compound  symmetry  system  method  result
RuMnCaSi2  I-4m2, no. 119  Ge(Si), 1 in 10  r²SCAN+rVV10  density of electronic states g(E) within roughly 0.4 eV on either side of the Fermi level 0.450 states/eV per atom; spin polarization near EF -13.56 %; total magnetic moment per cell 13.91 μ_B; maximum spin magnetic moment on a single atom 3.226 μ_B
Sc2AsSb  P4/mmm  Se substituting for As, 1 in 8  r2SCAN  density of electronic states g(E) within roughly 0.4 eV on either side of the Fermi level 0.174 states/eV per atom
Zn3Zr3N  Fd-3m, no. 227  Hf(Zr), 1 in 12  HSE06  density of electronic states g(E) within roughly 0.4 eV on either side of the Fermi level 0.530 states/eV per atom
V3B2  P4/mbm, no. 127  Br(B), 1 in 12  r2SCAN  density of electronic states g(E) within roughly 0.4 eV on either side of the Fermi level 0.368 states/eV per atom
HfNbSn2S8  -  neutral Hf-on-Sn antisite (site 1 of 2) in a sheet, 36-atom cell  r2SCAN  density of electronic states g(E) within roughly 0.4 eV on either side of the Fermi level 0.268 states/eV per atom
Ti3MnC2As2  P3m1, no. 156  -  OFR2  density of electronic states g(E) within roughly 0.4 eV on either side of the Fermi level 0.441 states/eV per atom; spin polarization near EF -4.50 %; maximum spin magnetic moment on a single atom 2.126 μ_B
FeV3Nb2  R-3m, no. 166  -  revTPSS  density of electronic states g(E) within roughly 0.4 eV on either side of the Fermi level 1.043 states/eV per atom
Pt3Mg4  R-3m, no. 166  -  r2SCAN  density of electronic states g(E) within roughly 0.4 eV on either side of the Fermi level 0.301 states/eV per atom
Sr4Pd3AuZn4  Pm  -  r2SCAN  density of electronic states g(E) within roughly 0.4 eV on either side of the Fermi level 0.440 states/eV per atom; arithmetic mean of the Voigt and Reuss shear moduli 22.56 GPa; Hill-averaged Young's modulus 59.88 GPa; alloy formation enthalpy from the Pnma parent compounds SrPdZn and SrAuZn 3.192 meV per atom; Poisson's ratio (Voigt–Reuss–Hill average) 0.327; vL (polycrystal) 3.563 km/s
Rh3Ir3Sc2B4  P2/m, no. 10  Pt(Ir) (site 1 of 2), 1 in 6  HISS  density of electronic states g(E) within roughly 0.4 eV on either side of the Fermi level 0.197 states/eV per atom
CrPbCs2Cl6  I4/m, no. 87  -  r2SCAN  density of electronic states g(E) within roughly 0.4 eV on either side of the Fermi level 0.209 states/eV per atom; spin polarization near EF 100 %; maximum spin magnetic moment on a single atom 3.684 μ_B
Nb2AsP  Cm  Hf substituting for Nb (site 3 of 6), 8.33% Hf  LAK  density of electronic states g(E) within roughly 0.4 eV on either side of the Fermi level 0.341 states/eV per atom
Co5Ti3B2  P4/mbm, no. 127  neutral Co(B), 40-atom cell  HSE06  density of electronic states g(E) within roughly 0.4 eV on either side of the Fermi level 0.260 states/eV per atom
AuAsTe  P-1, no. 2  neutral As(i), 30-atom cell  r2SCAN  density of electronic states g(E) within roughly 0.4 eV on either side of the Fermi level 0.334 states/eV per atom
Mn4YBaP4  P4/mmm, no. 123  neutral Va(P) (4-fold site), 40-atom cell  PBEsol  density of electronic states g(E) within roughly 0.4 eV on either side of the Fermi level 0.695 states/eV per atom; spin polarization near EF -22.06 %; total magnetic moment per cell 26.85 μ_B; maximum spin magnetic moment on a single atom 2.173 μ_B
In3Ba7O2  P2/m, no. 10  -  r²SCAN+D3(BJ)-ATM  density of electronic states g(E) within roughly 0.4 eV on either side of the Fermi level 0.565 states/eV per atom
TaHf4Se10  P-3m1, no. 164  -  HSE06+D3(BJ)  density of electronic states g(E) within roughly 0.4 eV on either side of the Fermi level 0.169 states/eV per atom
Cu5Au3  Cmmm, no. 65  neutral Va(Cu) (site 1 of 3), 32-atom cell  PBEsol  density of electronic states g(E) within roughly 0.4 eV on either side of the Fermi level 0.286 states/eV per atom
TaNb4Se4  I4/m  -  r2SCAN  density of electronic states g(E) within roughly 0.4 eV on either side of the Fermi level 0.504 states/eV per atom; alloy formation enthalpy from the I4/m parent compounds Nb5Se4 and Ta5Se4 -21.36 meV per atom
kotulskite (PdTe)  P63/mmc  Se substituting for Te, 1 in 16  HSE06  density of electronic states g(E) within roughly 0.4 eV on either side of the Fermi level 0.405 states/eV per atom
Pt3IrZr2Si4  P-4m2, no. 115  neutral Ir(Zr), 40-atom cell  r²SCAN+D3(BJ)  density of electronic states g(E) within roughly 0.4 eV on either side of the Fermi level 0.287 states/eV per atom
Sc5Pd4Zn  P4/mmm  neutral Zn vacancy, 40-atom cell  r²SCAN+SOC  density of electronic states g(E) within roughly 0.4 eV on either side of the Fermi level 0.680 states/eV per atom
BiRu2O6  P-31m, no. 162  neutral Bi(i), 27-atom cell  AM05  density of electronic states g(E) within roughly 0.4 eV on either side of the Fermi level 0.669 states/eV per atom
PbCdAg12Mg10  C2/m, no. 12  -  PBEsol  density of electronic states g(E) within roughly 0.4 eV on either side of the Fermi level 0.281 states/eV per atom
ZnRu2YLa  Cm, no. 8  -  OFR2  density of electronic states g(E) within roughly 0.4 eV on either side of the Fermi level 0.791 states/eV per atom
InRu3Zr2  P4/mmm, no. 123  neutral C(i), 24-atom cell  SCAN+rVV10  density of electronic states g(E) within roughly 0.4 eV on either side of the Fermi level 0.331 states/eV per atom
Sn3Ge7Si2  Cm  -  HSE12  density of electronic states g(E) within roughly 0.4 eV on either side of the Fermi level 0.006 states/eV per atom
Nb4Ta2As3P3  Imm2, no. 44  neutral Va(Ta) (next to 2 As and 4 P), 48-atom cell  HSE06  density of electronic states g(E) within roughly 0.4 eV on either side of the Fermi level 0.256 states/eV per atom
PdIrLa2  P4/mmm, no. 123  Co(Ir), 1 in 8  optB88-vdW  density of electronic states g(E) within roughly 0.4 eV on either side of the Fermi level 0.645 states/eV per atom
Cu4CaP2  R-3m, no. 166  -  MS-PBEl  density of electronic states g(E) within roughly 0.4 eV on either side of the Fermi level 0.196 states/eV per atom
Sr2CaAg2Al7  C2/m  -  HSE06  density of electronic states g(E) within roughly 0.4 eV on either side of the Fermi level 0.344 states/eV per atom
NbHf4TiC6  P3m1, no. 156  neutral C(i), 48-atom cell  WC  density of electronic states g(E) within roughly 0.4 eV on either side of the Fermi level 0.219 states/eV per atom